Simulation summary

r²SCAN+rVV10 gives SiI4 on 1 ML fcc-site H preadsorbed on Ru(0001) (molecular adsorption, coverage 0.99 nm⁻²) (remark: at best metastable, as a reacted form is lower in r2SCAN+rVV10) a closest nonbonded contact between adsorbate I and surface Ru of 4.13 Å and a largest-magnitude change in I-Si bond length on adsorption (signed) of 0.003 Å.